First-principles data

Compound  Symmetry  Case  Theory  Remark  Result
HfZr2NbN4  P4/mmm  Bi substituting for Zr, site fraction 1/8  r²SCAN+SOC  -  density of states within about 0.4 eV of the Fermi level 0.341 states/eV per atom
MgZn7O8  Cm  neutral vacant Zn site (site 6 of 7), 32-site supercell  r2SCAN meta-GGA  -  net spin moment of the cell 1.997 μB; largest spin moment on one atom 0.409 μB
TiCrMnAl(110) slab  F-43m  6.3 Å slab  rMS-RPBEl  doubtful: it includes the strain energy of another functional's geometry  surface energy 2.06 J/m²
MgCd2HgTe4(11-20) slab  R3m  9.2 Å slab  HISS  -  electron affinity 3.67 eV